DFT results

DFT (LDA) gives the LaIrSbO (100) surface (No. 129) (film 10.5 angstroms in thickness) a work function of 3.8 eV.
HSE12s predicts that a slab cut parallel to the (0001) plane of Sc6Sn2O (roughly 10 angstroms thick, using the ordered phase's crystallographic axes, outermost scandium atoms replaced by yttrium) has a work function of 3.4 eV.
DFT-r2SCAN gives the Sr3MgIn2 (110) surface (No. 123) (film 8.6 angstroms in thickness) a work function of 3.1 eV.
r2SCAN+rVV10 predicts that the (100) surface of TiFe2Al5 (I4/mmm) (9.8 Å film) has a work function of 4.5 eV.